Simulation summary

With TASK, we obtain for interstitial O near the interface of HfO2 on Si(001) (0.9 Å into the amorphous HfO2 from interface 2, the lower (001) face of Si against HfO2, bonded to 1 Hf + 1 Si at charge 0, bonded to 1 Hf + 1 Si at charge -2) (remark: one site in one model; one charge is only metastable; the defect moves or rebonds away from this site; the same calculation in HSE06 missed its lab check) an E_t − E_v (0/-2), Si of 1.39 eV.
With TASK, we obtain for interstitial H near the interfaces of Hf0.5Zr0.5O2 over SiO2 on Si(001) (0.7 Å into the amorphous SiO2 from interface 2, the first interface of SiO2 with Hf0.5Zr0.5O2, bonded to 1 O at charge +1, bonded to 1 Hf + 1 Zr at charge -1) (remark: one site in one model; one charge is only metastable; the H stays a proton, with its electrons on the stack's own atoms; its depth differs with its charge; the same calculation in HSE06 missed its lab check) an E_t − E_v (0/-1), Si of -1.28 eV.
With HSE, we obtain for an O vacancy near the interface of HfO2/SiO2 on the Si(110) substrate (0.2 Å past interface 1, in the a-SiO2 film covering the top (110) face of Si, site's bonded neighbours: 2 Si) (remark: one site in one model; one charge is only metastable; this method missed its lab check) an E_t − E_v (+1/0), Si of -2.45 eV, a depth of the (+1/0) transition level below the Si conduction band edge of 3.57 eV, a thermodynamic transition level ε(+1/0) relative to the valence band maximum of amorphous SiO2 of 1.10 eV, a CTL (+1/0) depth below the a-SiO2 CBM of 6.38 eV, a thermodynamic transition level ε(+1/0) relative to the valence band maximum of amorphous HfO2 of 0.41 eV and a CTL (+1/0) depth below the a-HfO2 CBM of 5.15 eV.
Calculations on a regular Si-Si bond with added OH near the interface of nitrided SiO2 on Si(001) (at a depth of 1.2 Å in the Si from interface 1) with TASK (remark: one site in one model; a lower structure may be missing; the same calculation in HSE06 missed its lab check) yield an E_t − E_v (+1/-1), Si of 0.89 eV.
With r²SCAN, we obtain for Fe interstitial close to the Si(001)/Si4O5N2 interface (0.2 Å into the Si from interface 2, bonded to 1 N + 4 Si at charge +2, bonded to 1 N + 5 Si at charge -1) (remark: one site in one model) an E_t − E_v (+1/0), Si of 0.62 eV.
With HISS, we obtain for N vacancy close to the Si(001)/Si2N2O interface (z = 0.4 Å into a-Si2N2O (z = 0 at interface 1), bonding neighbors: 3 Si) (remark: one site in one model; a metastable level in HSE06; the same calculation in HSE06 missed its lab check) an E_t − E_v (0/-1), Si of 1.31 eV.
With r²SCAN, we obtain for interstitial H near the interface of ZrO2/SiO2 on Si(001) (1.3 Å into the amorphous SiO2 from interface 1, the upper (001) face of Si against SiO2, bonded to 1 O at charge +1, bonded to 1 Si at charge -1) (remark: one site in one model; its rebonding leaves an atom further out short of a bond; not converged with the cell's size; its depth differs with its charge; the same calculation in HSE06 missed its lab check) an E_t − E_v (0/-1), Si of 0.41 eV.
With r²SCAN, we obtain for N vacancy close to the Si(001)/Si3N4 interface (z = 2.3 Å into a-Si3N4 (z = 0 at interface 2), bonding neighbors: 3 Si) (remark: one site in one model; includes a wider rearrangement of the stack; the carrier is trapped on other atoms nearby; its rebonding leaves an atom further out short of a bond; the same calculation in HSE06 missed its lab check) an E_t − E_v (+1/0), Si of 0.45 eV and an E_t − E_v (0/-1), Si of 0.66 eV.